Simulation summary

cubic SnSTe in #216 by TM => heat of formation -0.34 eV atom⁻¹
orthorhombic Au3Sn in #59 by HSE06 => calculated band gap E_g 0.00 eV
tetragonal VZnAl2 in #119 by PBEsol+SOC => calculated band gap E_g 0.00 eV
diamond (C), uniaxial strain ε = -0.5% along [110] by GFN1-xTB (tight binding) => strain energy 0.525 meV atom⁻¹, longitudinal stress in uniaxial tension (+) or compression (−) -6.056 GPa
cubic W2Rh in #227, at the lattice parameters of Cr2Rh by SevenNet-l3i5 (machine-learned potential) => lowest optical-branch frequency at the BZ center (negative for an imaginary mode) -98.82 1/cm
BC8 Si, under an applied pressure of 2 GPa by r2SCAN (remark: doubtful) => overall Grueneisen parameter (T = 300 K) 0.341; vs lab value: Si (Fd-3m) at ambient pressure: Grüneisen parameter = 0.46 (thermal Grüneisen parameter)
monoclinic AsSI in #11 by vdW-DF3-opt1 => electron effective mass 0.24 m₀
monoclinic ordered BeSiP1.5As0.5 in #5 by r2SCAN => orientationally averaged effective hole mass (harmonic average) 0.282 m₀